[HSE06] SrLaFeSnO6 in Pc, No. 7, tin-site antimony, 1/4 substitution (remark: not the ground state): energy of substitution = 0.90 eV
[MACE-MPA-0 (machine-learned potential)] Ta2Zn3Al3 in Pmmm, In substituting for Zn (next to 4 Al, 4 Ta and 4 Zn), 1 in 12: energy of substitution = 0.89 eV
[HSE06] Pd13Te3 in Fd-3m, No. 227, palladium-site nickel (next to 1 Te), 1/26 substitution: energy of substitution = 0.67 eV
[PBEsol] V2MoMn in P4/mmm, Re substituting for Mn, 1 in 8: energy of substitution = -0.32 eV
[PET-OMat-S (machine-learned potential)] Mg2Pt6B in Fm-3m, No. 225, magnesium-site calcium, 1/8 substitution: energy of substitution = -0.25 eV
[LDA] Zr5Ge4 in P63/mcm, Mo substituting for Zr (8-fold site), 1 in 20 (remark: doubtful: it includes the strain energy of another functional's geometry): energy of substitution = 0.95 eV
[SevenNet-0+D3(BJ) (machine-learned potential)] AgAlSe2O8 in C2/m, No. 12, aluminum-site zinc, 1/4 substitution: energy of substitution = 4.76 eV
[TM] BaNi2Al9 in P6/mmm, No. 191, nickel-site zinc, 1/4 substitution (remark: doubtful: it includes the strain energy of another functional's geometry): energy of substitution = 2.73 eV
[MACE-MPA-0+D3(BJ) (machine-learned potential)] antiperovskite Ba3SnO in Pm-3m, As substituting for O, 1 in 8: energy of substitution = 5.47 eV
[r2SCAN] GaPO2S2 in P1, No. 1, sulfur-site iodine (site 1 of 2), 1/12 substitution: energy of substitution = 2.01 eV
[PBEsol] LaYMn4Si4 in P4/mmm, No. 123, manganese-site vanadium, 1/12 substitution: energy of substitution = 0.33 eV
[r2SCAN] tetragonal germania, germanium-site tellurium, 1/8 substitution (remark: doubtful): energy of substitution = 4.94 eV
[r2SCAN] SrZnO2 in Pna21, H substituting for O (site 1 of 2), 1 in 16 (remark: doubtful: the cells may differ in a second way, such as a distortion that only some of them made, so their differences needn't come from the stated change): energy of substitution = 4.65 eV
[N12] Heusler NbRu2Al, ruthenium-site palladium, 1/16 substitution: energy of substitution = 0.96 eV
[TM] 4H(a)-tantalum diselenide, tantalum-site platinum (site 1 of 3), 1/16 substitution (remark: doubtful: it includes the strain energy of another functional's geometry): energy of substitution = 1.97 eV
[rMS-RPBEl] NaCl-type indium arsenide, indium-site manganese, 1/16 substitution (remark: doubtful: it includes the strain energy of another functional's geometry): energy of substitution = -0.25 eV
[MS1] strontium metaniobate in P2_1/c, No. 14, oxygen-site selenium (site 5 of 6), 1/24 substitution (remark: doubtful: it includes the strain energy of another functional's geometry): energy of substitution = 4.79 eV
[MACE-MPA-0 (machine-learned potential)] Y3Pd12In in P4/mmm, No. 123, yttrium-site tantalum (site 2 of 2), 1/6 substitution: energy of substitution = 1.17 eV
[MACE-MPA-0 (machine-learned potential)] vanadium monoselenide in Cmcm, No. 63, vanadium-site hafnium, 1/16 substitution (remark: doubtful): energy of substitution = -1.46 eV
[r2SCAN+SOC] Sc6Ru5Sn in C2/m, No. 12, scandium-site lutetium (9-fold site), 1/12 substitution (remark: doubtful: it includes the strain energy of another functional's geometry): energy of substitution = 0.36 eV
[SOGGA] Pt6AuIn in P4/mmm, No. 123, platinum-site silver (next to 4 Au and 8 Pt), 1/24 substitution: energy of substitution = 0.21 eV
[PBEsol] Ti2W3C2N3 in P3m1, F substituting for C (next to 6 W), 1 in 8: energy of substitution = 2.81 eV
[optPBE-vdW] HfCoPtIn in R3m, No. 160, indium-site germanium, 1/8 substitution (remark: doubtful: it includes the strain energy of another functional's geometry): energy of substitution = 0.27 eV
[PBEsol] ordered Sn0.25Si0.75 in Pm, No. 6, tin-site bismuth (site 3 of 3), 1/6 substitution: energy of substitution = 0.77 eV